Calculated properties

Compound; Symmetry; Case; Functional; Remark; Result
GaP; F-43m, No. 216; O on P's site at the Ga core of the Lomer edge dislocation, Burgers vector 1/2⟨110⟩, line along ⟨110⟩, glide plane (001), core structure: 5/7 ring, one defect per 15.4 Å of line; r²SCAN; the crystal between the cell's cores is strongly sheared; "distance from O to its nearest atom (at the core, charge +1) 1.92 Å; Löwdin charge of O (at the core, charge +1) -0.67 e; distance of its best site from the core's centre (charge +1) 3.7 Å; excess Voronoi volume of its best site in the clean core (charge +1) -6.3 %"
Ta; Im-3m, No. 229; interstitial O at the ⟨100⟩ edge dislocation, dislocation with b = ⟨100⟩ lying along ⟨011⟩ in the (011) slip plane, defect–image distance 9.3 Å along the line; GGA-PBEsol; -; "distance from O to its nearest atom (in the bulk) 2.02 Å; Löwdin charge of O (in the bulk) -0.49 e"